Simulation summary

[r2SCAN meta-GGA] Ti₂Ta₃Nb₂ (C2/m): field gradient Vzz (Ti) = 1.08 ×10²¹ V/m², field gradient's asymmetry (Ti) = 0.39, quadrupole coupling size (Ti) = 6.45 MHz, highest NQR line (Ti) = 1.36 MHz, field gradient Vzz (Nb) = -1.71 ×10²¹ V/m², field gradient's asymmetry (Nb) = 0.62
[r2SCAN+rVV10] K₂Np₂HfSe₆ (C2/m): sizes of spin moments (with spin-orbit coupling, Np) = 3.54 μB, net spin moment (with spin-orbit coupling) = 7.76 μB per formula unit
[r2SCAN meta-GGA] ScPd₄Sb (C2/m): mean Bader basin volume (Sc) = 10.1 Å³, mean Bader basin volume (Pd) = 17.6 Å³, mean Bader basin volume (Sb) = 18.6 Å³
[HSE06 hybrid DFT] C₁₂H₁₀CdCl₂N₆S₂ (P2/c): theoretical band gap = 1.14 eV
[HSE06 hybrid DFT] VS₂ (I-4m2): theoretical band gap = 0.31 eV
[r2SCAN meta-GGA] Ba2Te3O10 (C2/m): nearest neighbours (Te–O) = 1.84 Å, nearest neighbours (Ba–O) = 2.73 Å
[HSE06 hybrid DFT] Au₃In₂Sb (Immm): theoretical band gap = 0.00 eV
[r2SCAN meta-GGA] V₁₀Co (C2/m): net magnetic moment = 0.11 μB/atom